DFT results

formula  symmetry  case  functional  remark  result
titanium-doped tetragonal-phase ZrO2 (P42/nmc), doping level 12.5% of cation sites  -  epitaxially strained to the (111) plane of the polar phase at 0% biaxial strain, in its own lowest-energy orientation, single Zr28Ti4O64 SQS  r²SCAN+rVV10  the tetragonal cell is distorted, and is tetragonal only on average  density 5.831 g/cm³; effective polar phonon frequency 215 cm-1
tetragonal (P42/nmc) HfO2 with Si on 6.25% of the cation sites  -  clamped to the polar phase's (111) plane at -3% biaxial strain, in its own lowest orientation, one quasi-random Hf30Si2O64 cell  r²SCAN+rVV10  the tetragonal cell is distorted, and is tetragonal only on average  density 10.112 g/cm³; effective polar phonon frequency 303 cm-1
Al3Zr  Pm-3m, #221  random substitution of zirconium by aluminum, 5.8 defects per 100 lattice sites, i.e. 23% of the Zr sublattice  PBEsol  -  density 3.87 g/cm³; volume change from the perfect crystal with as many sites (uncertain by 0.5 points or more) -0.2 %
t-Hf0.5Zr0.5O2:Sb (P42/nmc) with 18.8% Sb on the cation sublattice and 4.69% charge-compensating V_O on the O sublattice  -  fully relaxed, single Hf13Zr13Sb6O61 SQS  r²SCAN+rVV10  the tetragonal cell is distorted, and is tetragonal only on average  density 7.892 g/cm³